crystal & space group & functional & net magnetic moment [μB/atom] \\
\hline
Co3NiCu2 & Amm2 & OFR2 & 0.97 \\